First-principles data

ωB97M-V/SMD//B3LYP-D4 gives Si-O bond breaking by H2O in the water-solvated Si(OH)2F-OSi(OH)3 cluster model of SiO2 (extra explicit H2O: 6, medium: pure water, mechanism: associative) (remark: this method missed its lab check; the change with temperature is unreliable) an overall free-energy barrier ΔG‡ (80 °C, largest climb from the reactants or any earlier minimum) of 54.5 kJ/mol, a log10 of the Eyring rate constant per bond (s⁻¹) in pure water at 80 °C of 4.8, an overall free-energy barrier ΔG‡ (160 °C, largest climb from the reactants or any earlier minimum) of 73.6 kJ/mol and a log10 of the Eyring rate constant per bond (s⁻¹) in pure water at 160 °C of 4.1.